{"compound": "hydroxylated monoclinic HfO2(001) surface (7.6 bridging OH/nm²)", "system": "surface Hf atom (bonded to 6 O, and to O of the adsorbate; 1.0 Å below the adsorbate-free surface's top heavy atom) beside intact adsorbed hexafluoroacetylacetone (enol), surface coverage 0.95 nm⁻²", "method": "PBEsol ΔSCF on r²SCAN+rVV10 geometries", "remark": "its lab check passed, but had no case like this; its calibration, in a metal, may not carry over; at best metastable, as a reacted form is lower; less sure for a transition metal in a compound", "Hf 4f7/2 BE (vs. E_vac of the adsorbate-free surface, one-point calibration to experiment) [eV]": 20.99}